Relaxed structures from a DFT study of interstitial O at the Sb core of the 90° Shockley partial in GaSb (F-43m)

They can include metastable forms and reference structures, such as a clean host or a free molecule. Learned potentials proposed many of the starting structures, and made any amorphous part.

The defect in the dipole's cell (Ga288OSb288, charge -3, net moment 1 μB), relaxed in r2SCAN:
577
Lattice="21.2393 -21.3152 0.0118 23.7565 21.3152 -0.032 0 0 17.3492" pbc="T T T"
Sb 22.111 -18.211 0.029
Ga 24.584 -17.31 0.021
Sb 16.959 -14.66 0.015
Sb 24.482 -14.652 0.012
Ga 19.467 -13.766 0.017
Ga 26.948 -13.715 0.002
Sb 11.883 -11.11 0.018
Sb 19.442 -11.099 0.011
Sb 26.921 -11.073 -0.003
Ga 21.951 -10.211 0.007
Sb 21.996 -7.549 0.007
Ga 16.987 -6.655 0.001
Ga 24.507 -6.65 0.001
Ga 31.931 -6.682 0.004
Ga 9.311 -6.625 0.016
Sb 9.221 -3.959 0.02
Sb 17.113 -3.993 -0.005
Sb 24.648 -3.99 -0.001
Sb 31.995 -4.032 0.024
Ga 4.163 -3.103 0.024
Ga 19.666 -3.116 0.002
Ga 27.168 -3.077 -0.008
Sb 20.019 -0.469 0.002
Sb 41.386 -0.473 -0.017
Ga 22.539 0.445 -0.006
Sb 38.324 3.03 0.008
Sb 22.845 3.097 -0.005
Sb 15.508 3.231 -0.004
Sb 30.44 3.172 0.013
Ga 33.067 3.903 0.02
Ga 25.368 4.007 -0.003
Ga 40.818 3.988 0.001
Ga 17.986 4.051 -0.005
Sb 33.097 6.602 -0.008
Sb 18.062 6.681 -0.01
Sb 25.494 6.666 -0.007
Ga 35.63 7.505 -0.007
Ga 20.547 7.56 -0.01
Ga 28.015 7.557 -0.005
Sb 20.578 10.204 -0.014
Sb 28.06 10.22 -0.009
Ga 15.622 11.028 -0.012
Ga 23.064 11.106 -0.011
Ga 30.58 11.105 -0.009
Sb 15.608 13.651 0.001
Sb 23.034 13.758 -0.013
Sb 30.559 13.773 -0.014
Ga 25.523 14.658 -0.011
Sb 25.428 17.312 -0.012
Ga 20.421 18.18 -0.022
Ga 34.508 -3.267 0.095
Sb 3.811 -0.446 0.121
Ga 8.604 0.43 0.08
Ga 1.28 0.452 0.071
Ga 30.21 0.538 0.077
Ga 14.94 0.672 0.344
Sb 34.957 -0.679 0.471
Ga 12.654 0.662 1.342
Sb 13.233 -3.869 2.002
Sb 37.567 -0.659 1.986
Sb 11.868 3.153 2.022
Sb 30.626 -11.085 2.14
Ga 13.178 -6.56 2.095
Ga 38.017 -3.265 2.134
Ga 15.862 -3.055 2.141
Ga 26.322 0.452 2.103
Ga 7.025 4.059 2.125
Ga 14.279 4.146 2.128
Ga 9.411 7.602 2.094
Sb 19.302 13.719 2.145
Sb 21.669 17.282 2.146
Ga 24.132 18.193 2.149
Sb 18.356 -18.219 2.199
Ga 20.845 -17.311 2.197
Sb 20.735 -14.655 2.185
Sb 28.186 -14.616 2.154
Ga 15.638 -13.822 2.186
Ga 23.229 -13.762 2.178
Sb 15.647 -11.127 2.173
Sb 23.2 -11.104 2.172
Ga 33.12 -10.256 2.156
Ga 10.626 -10.175 2.19
Ga 18.168 -10.222 2.182
Ga 25.69 -10.196 2.171
Sb 33.116 -7.63 2.166
Sb 10.64 -7.474 2.179
Sb 18.216 -7.546 2.187
Sb 25.731 -7.544 2.169
Ga 35.618 -6.855 2.2
Ga 20.746 -6.664 2.177
Ga 28.229 -6.653 2.16
Sb 5.469 -3.969 2.199
Sb 20.884 -4 2.182
Sb 28.339 -3.999 2.167
Ga 23.418 -3.094 2.165
Ga 30.834 -3.106 2.203
Ga 7.975 -3.022 2.234
Sb 16.41 -0.439 2.238
Sb 23.754 -0.444 2.16
Ga 18.901 0.437 2.196
Ga 42.517 0.444 2.172
Sb 34.249 3.011 2.236
Sb 4.592 3.1 2.178
Sb 19.141 3.093 2.165
Sb 26.617 3.112 2.154
Ga 36.901 3.81 2.173
Ga 21.637 3.996 2.166
Ga 29.163 4.027 2.183
Sb 36.874 6.534 2.159
Sb 21.759 6.652 2.16
Sb 29.273 6.687 2.169
Sb 14.347 6.756 2.159
Ga 31.827 7.53 2.162
Ga 16.846 7.553 2.16
Ga 24.259 7.559 2.163
Sb 16.861 10.179 2.161
Sb 24.306 10.217 2.16
Sb 31.861 10.218 2.156
Ga 19.336 11.08 2.153
Ga 26.81 11.119 2.161
Sb 26.793 13.78 2.16
Ga 21.771 14.634 2.152
Ga 29.302 14.682 2.164
Sb 23.791 20.85 2.17
Sb 35.604 -4.253 2.257
Sb 31.155 -0.467 2.288
Ga 5.106 0.459 2.27
Sb 7.694 -0.357 2.423
Ga 33.657 0.398 2.482
Sb 12.669 -0.384 3.871
Ga 12.085 -2.981 4.225
Ga 10.666 4.111 4.221
Sb 10.652 6.739 4.244
Sb 24.479 -14.651 4.345
Ga 26.957 -13.748 4.336
Sb 19.435 -11.124 4.344
Sb 26.923 -11.097 4.334
Ga 14.386 -10.182 4.332
Ga 21.944 -10.227 4.341
Ga 29.407 -10.201 4.316
Sb 21.994 -7.565 4.338
Sb 29.432 -7.56 4.328
Sb 14.412 -7.483 4.303
Ga 24.498 -6.653 4.335
Ga 31.927 -6.706 4.335
Sb 32.001 -4.069 4.349
Sb 39.236 -4.096 4.327
Sb 24.632 -3.998 4.333
Ga 19.626 -3.097 4.344
Ga 27.141 -3.088 4.334
Sb 41.275 -0.486 4.298
Sb 27.427 -0.436 4.329
Ga 38.67 0.312 4.316
Ga 22.527 0.445 4.35
Sb 38.257 2.979 4.334
Sb 15.43 3.094 4.271
Sb 22.854 3.098 4.332
Sb 8.202 3.227 4.327
Ga 40.767 3.943 4.328
Ga 17.918 3.975 4.327
Ga 25.379 4.003 4.326
Sb 18.035 6.626 4.327
Sb 25.508 6.67 4.326
Ga 20.522 7.53 4.328
Ga 35.613 7.476 4.334
Ga 13.125 7.605 4.325
Ga 28.026 7.584 4.337
Sb 13.122 10.224 4.324
Sb 20.561 10.182 4.324
Sb 28.082 10.252 4.33
Ga 15.63 11.025 4.337
Ga 23.048 11.091 4.328
Ga 30.612 11.147 4.327
Sb 23.016 13.745 4.325
Sb 30.625 13.834 4.325
Ga 18.067 14.587 4.318
Ga 25.503 14.643 4.325
Sb 25.397 17.297 4.322
Ga 20.426 18.186 4.314
Sb 22.117 -18.21 4.36
Ga 24.592 -17.304 4.356
Sb 16.937 -14.701 4.351
Ga 19.447 -13.791 4.352
Sb 11.878 -11.131 4.353
Ga 16.957 -6.623 4.353
Ga 9.395 -6.506 4.357
Sb 17.051 -3.948 4.361
Sb 9.423 -3.795 4.361
Ga 34.474 -3.192 4.407
Ga 4.123 -3.116 4.353
Sb 3.761 -0.458 4.36
Sb 19.98 -0.449 4.418
Ga 1.243 0.448 4.352
Ga 15.153 0.422 4.388
Ga 29.936 0.477 4.39
Sb 30.388 3.113 4.356
Ga 32.989 3.956 4.392
Sb 33.058 6.632 4.353
Sb 15.617 13.64 4.355
Sb 34.977 -0.614 4.517
Ga 8.803 0.663 4.694
Ga 11.081 0.654 5.696
Sb 11.817 3.145 6.369
Ga 9.422 7.58 6.432
Sb 18.336 -18.234 6.525
Ga 20.829 -17.326 6.524
Sb 20.727 -14.666 6.521
Sb 28.183 -14.611 6.518
Ga 15.623 -13.838 6.512
Ga 23.223 -13.77 6.516
Sb 15.64 -11.142 6.494
Sb 23.193 -11.111 6.511
Sb 30.632 -11.1 6.475
Ga 10.623 -10.185 6.521
Ga 18.163 -10.241 6.508
Ga 25.684 -10.202 6.498
Ga 33.117 -10.24 6.499
Sb 18.218 -7.569 6.502
Sb 33.121 -7.619 6.503
Sb 10.637 -7.485 6.521
Sb 25.722 -7.548 6.502
Ga 35.615 -6.814 6.527
Ga 20.743 -6.679 6.503
Ga 28.218 -6.652 6.494
Ga 13.171 -6.566 6.492
Sb 35.616 -4.212 6.547
Sb 5.439 -4.003 6.51
Sb 20.876 -4.019 6.498
Sb 28.329 -4.001 6.501
Sb 13.222 -3.872 6.48
Ga 38.035 -3.21 6.505
Ga 7.932 -3.052 6.507
Ga 23.404 -3.111 6.498
Ga 30.829 -3.118 6.505
Sb 37.57 -0.625 6.527
Sb 23.725 -0.46 6.509
Sb 31.128 -0.475 6.511
Ga 42.492 0.423 6.484
Ga 26.226 0.473 6.49
Sb 34.223 2.954 6.538
Sb 4.588 3.112 6.514
Sb 19.116 3.081 6.503
Sb 26.595 3.119 6.506
Ga 36.868 3.772 6.516
Ga 14.303 4.004 6.456
Ga 21.626 3.98 6.497
Ga 29.144 4.018 6.519
Ga 7.032 4.069 6.521
Sb 36.863 6.507 6.498
Sb 21.752 6.641 6.496
Sb 14.33 6.652 6.471
Sb 29.264 6.682 6.51
Ga 16.82 7.518 6.496
Ga 24.256 7.543 6.495
Ga 31.808 7.546 6.521
Sb 16.851 10.154 6.506
Sb 24.3 10.204 6.495
Sb 31.852 10.227 6.506
Ga 19.328 11.067 6.493
Ga 26.802 11.106 6.499
Sb 19.298 13.71 6.493
Sb 26.778 13.764 6.492
Ga 21.766 14.637 6.492
Ga 29.285 14.654 6.488
Sb 21.67 17.289 6.489
Ga 24.135 18.201 6.492
Sb 23.813 20.862 6.5
Ga 15.815 -3.015 6.554
Sb 7.346 -0.436 6.611
Ga 33.68 0.289 6.611
Ga 4.866 0.45 6.562
Ga 18.669 0.44 6.579
Sb 16.067 -0.354 6.737
Sb 11.078 -0.415 8.201
Ga 29.407 -10.205 8.643
Sb 14.443 -7.539 8.637
Ga 11.719 -3.009 8.55
Ga 29.9 0.461 8.611
Ga 10.68 4.09 8.556
Sb 10.644 6.717 8.6
Ga 13.13 7.558 8.634
Sb 13.13 10.181 8.633
Sb 22.109 -18.217 8.694
Ga 24.581 -17.314 8.689
Sb 16.938 -14.686 8.683
Sb 24.479 -14.657 8.683
Ga 19.447 -13.781 8.686
Ga 26.944 -13.72 8.674
Sb 11.873 -11.134 8.69
Sb 19.429 -11.114 8.683
Sb 26.916 -11.079 8.669
Ga 14.393 -10.223 8.665
Ga 21.939 -10.222 8.677
Sb 21.98 -7.562 8.679
Sb 29.43 -7.565 8.655
Ga 16.979 -6.663 8.673
Ga 24.488 -6.662 8.671
Ga 31.92 -6.705 8.665
Ga 9.309 -6.627 8.69
Sb 31.995 -4.07 8.664
Sb 39.228 -4.101 8.683
Sb 9.221 -3.96 8.694
Sb 17.106 -3.999 8.668
Sb 24.609 -4.004 8.674
Ga 34.474 -3.209 8.704
Ga 4.158 -3.104 8.694
Ga 19.657 -3.121 8.674
Ga 27.117 -3.095 8.66
Sb 20.001 -0.472 8.675
Sb 41.334 -0.488 8.667
Sb 27.389 -0.442 8.666
Ga 38.78 0.305 8.711
Ga 1.261 0.443 8.724
Ga 22.512 0.449 8.663
Sb 38.284 2.967 8.667
Sb 8.263 3.107 8.658
Sb 22.84 3.097 8.673
Sb 30.384 3.093 8.683
Sb 15.511 3.231 8.671
Ga 32.996 3.909 8.703
Ga 17.99 4.047 8.672
Ga 25.365 4.006 8.677
Ga 40.772 3.959 8.658
Sb 33.059 6.6 8.688
Sb 18.064 6.678 8.669
Sb 25.493 6.665 8.673
Ga 35.607 7.471 8.664
Ga 20.548 7.56 8.666
Ga 28.014 7.557 8.682
Sb 20.576 10.205 8.665
Sb 28.058 10.219 8.674
Ga 15.62 11.037 8.672
Ga 23.063 11.105 8.663
Ga 30.579 11.099 8.681
Sb 15.601 13.661 8.69
Sb 23.03 13.758 8.66
Sb 30.558 13.768 8.667
Ga 18.063 14.585 8.666
Ga 25.518 14.658 8.663
Sb 25.422 17.312 8.658
Ga 20.418 18.177 8.658
Sb 34.934 -0.626 8.751
Sb 3.799 -0.448 8.783
Ga 8.606 0.428 8.751
Ga 14.947 0.671 9.017
Ga 12.659 0.661 10.016
Sb 13.233 -3.871 10.676
Sb 31.087 -0.482 10.737
Sb 11.87 3.153 10.696
Sb 28.186 -14.62 10.824
Ga 23.226 -13.767 10.847
Sb 15.643 -11.132 10.844
Sb 23.194 -11.11 10.843
Sb 30.631 -11.091 10.806
Ga 33.137 -10.285 10.811
Ga 25.684 -10.206 10.841
Sb 33.142 -7.666 10.8
Sb 25.718 -7.554 10.838
Ga 28.215 -6.671 10.822
Ga 13.176 -6.563 10.766
Sb 28.317 -4.018 10.819
Ga 15.861 -3.056 10.817
Ga 23.393 -3.103 10.845
Ga 30.812 -3.139 10.815
Ga 38.044 -3.118 10.838
Sb 37.476 -0.547 10.835
Ga 42.533 0.443 10.821
Ga 26.191 0.469 10.834
Sb 4.589 3.099 10.847
Sb 19.141 3.089 10.843
Sb 26.599 3.112 10.85
Ga 36.919 3.795 10.836
Ga 21.636 3.993 10.846
Ga 7.024 4.056 10.796
Ga 14.28 4.147 10.804
Sb 36.872 6.521 10.829
Sb 21.759 6.649 10.837
Sb 14.347 6.757 10.834
Ga 9.413 7.598 10.764
Ga 16.845 7.555 10.838
Ga 24.257 7.559 10.841
Sb 16.859 10.183 10.841
Sb 24.305 10.218 10.836
Sb 31.862 10.201 10.849
Ga 19.336 11.08 10.837
Ga 26.808 11.122 10.84
Sb 19.303 13.72 10.836
Sb 26.792 13.783 10.835
Ga 21.772 14.635 10.83
Ga 29.3 14.685 10.839
Sb 21.673 17.282 10.824
Ga 24.135 18.192 10.825
Sb 23.803 20.849 10.836
Sb 18.354 -18.221 10.851
Ga 20.841 -17.315 10.857
Sb 20.734 -14.658 10.851
Ga 15.635 -13.827 10.855
Ga 10.623 -10.182 10.861
Ga 18.165 -10.226 10.854
Sb 18.21 -7.551 10.86
Sb 10.639 -7.48 10.851
Ga 35.61 -6.772 10.869
Ga 20.738 -6.67 10.851
Sb 35.625 -4.154 10.88
Sb 5.467 -3.966 10.871
Sb 20.866 -4.007 10.86
Ga 7.974 -3.022 10.907
Sb 16.41 -0.439 10.919
Sb 23.668 -0.448 10.861
Ga 33.664 0.307 10.873
Ga 18.902 0.433 10.88
Ga 5.1 0.458 10.934
Sb 34.274 2.95 10.866
Ga 29.165 3.993 10.864
Sb 29.274 6.663 10.852
Ga 31.828 7.506 10.871
Sb 7.691 -0.356 11.093
Sb 12.668 -0.384 12.546
Ga 29.875 0.5 12.838
Sb 31.938 -4.262 12.929
Ga 12.085 -2.981 12.899
Ga 38.864 0.397 12.863
Sb 15.426 3.097 12.949
Ga 10.665 4.114 12.895
Sb 10.653 6.743 12.918
Sb 22.11 -18.211 13.028
Ga 24.586 -17.311 13.027
Sb 16.965 -14.668 13.019
Sb 24.471 -14.661 13.017
Ga 19.47 -13.773 13.02
Ga 26.949 -13.768 13.007
Sb 11.88 -11.128 13.024
Sb 19.445 -11.11 13.016
Sb 26.905 -11.122 13.004
Ga 14.39 -10.178 13.002
Ga 21.952 -10.221 13.013
Ga 29.388 -10.248 12.983
Sb 21.994 -7.561 13.011
Sb 29.391 -7.619 12.99
Sb 14.412 -7.48 12.977
Ga 31.902 -6.869 12.964
Ga 24.498 -6.657 13.006
Ga 16.958 -6.621 13.028
Ga 9.395 -6.506 13.029
Sb 39.233 -4.062 13.002
Sb 24.624 -4 13.006
Sb 17.049 -3.948 13.039
Sb 9.422 -3.794 13.034
Ga 4.126 -3.113 13.027
Ga 19.624 -3.099 13.028
Ga 27.136 -3.104 12.985
Sb 3.77 -0.454 13.033
Sb 41.391 -0.47 13.005
Sb 27.398 -0.447 12.992
Ga 1.255 0.452 13.018
Sb 38.327 3.038 13.001
Sb 22.85 3.098 13.017
Sb 30.434 3.092 13.042
Sb 8.2 3.23 13.001
Ga 17.915 3.972 13.004
Ga 25.373 4.011 13.016
Ga 40.818 3.984 12.988
Sb 18.034 6.623 13.002
Sb 33.091 6.56 13.047
Sb 25.505 6.675 13.009
Ga 20.521 7.525 13.004
Ga 35.626 7.481 13
Ga 13.127 7.609 13.002
Ga 28.027 7.578 13.011
Sb 13.123 10.231 13.001
Sb 20.564 10.175 12.999
Sb 28.084 10.248 13.004
Ga 15.624 11.051 13.008
Ga 23.048 11.091 13.003
Ga 30.612 11.149 13.005
Sb 15.61 13.676 13.015
Sb 23.02 13.745 12.999
Sb 30.625 13.837 13
Ga 18.067 14.614 13.002
Ga 25.506 14.646 13
Sb 25.401 17.3 12.996
Ga 20.436 18.189 12.996
Ga 34.382 -3.345 13.056
Sb 19.968 -0.45 13.113
Ga 15.151 0.423 13.067
Ga 22.508 0.448 13.068
Ga 33.089 3.846 13.066
Sb 33.989 -0.737 13.379
Ga 8.798 0.665 13.366
Ga 11.077 0.655 14.369
Sb 31.355 -0.844 14.555
Sb 11.813 3.147 15.044
Ga 30.815 -3.377 15.121
Sb 37.757 -0.48 15.079
Ga 14.298 4.01 15.134
Ga 9.423 7.582 15.109
Sb 18.354 -18.215 15.203
Ga 20.844 -17.317 15.203
Sb 20.734 -14.658 15.196
Sb 28.182 -14.61 15.194
Ga 15.69 -13.769 15.185
Ga 23.227 -13.771 15.191
Sb 15.67 -11.092 15.169
Sb 23.19 -11.114 15.186
Sb 30.634 -11.096 15.152
Ga 10.626 -10.182 15.192
Ga 18.191 -10.211 15.183
Ga 25.68 -10.218 15.173
Ga 33.121 -10.233 15.183
Sb 25.707 -7.568 15.175
Sb 33.122 -7.609 15.183
Sb 10.638 -7.482 15.195
Sb 18.234 -7.546 15.178
Ga 35.621 -6.796 15.2
Ga 20.76 -6.665 15.181
Ga 28.203 -6.702 15.165
Ga 13.173 -6.564 15.167
Sb 35.596 -4.176 15.227
Sb 28.286 -4.058 15.16
Sb 5.44 -3.998 15.185
Sb 20.892 -4.008 15.178
Sb 13.221 -3.871 15.156
Ga 7.934 -3.05 15.182
Ga 23.423 -3.102 15.181
Ga 37.991 -3.146 15.151
Ga 15.813 -3.015 15.232
Sb 23.772 -0.455 15.199
Ga 4.866 0.452 15.24
Ga 26.294 0.466 15.201
Ga 42.576 0.454 15.17
Sb 34.501 3.014 15.249
Sb 4.584 3.114 15.189
Sb 19.112 3.08 15.18
Sb 26.61 3.117 15.182
Ga 37.028 3.945 15.182
Ga 21.62 3.981 15.177
Ga 29.16 4.008 15.191
Ga 7.03 4.069 15.197
Sb 21.751 6.641 15.173
Sb 36.939 6.625 15.173
Sb 14.325 6.66 15.152
Sb 29.277 6.674 15.176
Ga 16.816 7.52 15.165
Ga 24.251 7.549 15.173
Ga 31.826 7.53 15.185
Sb 16.848 10.158 15.169
Sb 24.3 10.208 15.169
Sb 31.86 10.217 15.173
Ga 19.329 11.062 15.164
Ga 26.803 11.108 15.17
Sb 19.308 13.705 15.156
Sb 26.78 13.766 15.166
Ga 21.775 14.637 15.168
Ga 29.285 14.661 15.161
Sb 21.683 17.289 15.165
Ga 24.148 18.203 15.172
Sb 23.867 20.868 15.189
Sb 7.346 -0.434 15.287
Ga 18.662 0.44 15.269
Sb 16.061 -0.354 15.418
Ga 35.258 0.423 15.413
O 31.553 0.111 16.231
Sb 11.075 -0.414 16.876
Ga 11.718 -3.008 17.226
Ga 10.678 4.093 17.232
Ga 14.405 -10.207 17.343
Ga 29.413 -10.197 17.321
Sb 29.437 -7.553 17.337
Sb 14.449 -7.527 17.314
Sb 39.226 -4.095 17.301
Sb 27.626 -0.442 17.291
Ga 38.869 0.385 17.292
Sb 8.261 3.11 17.334
Sb 10.642 6.721 17.279
Ga 13.125 7.571 17.317
Sb 13.122 10.199 17.325
Ga 18.067 14.583 17.315
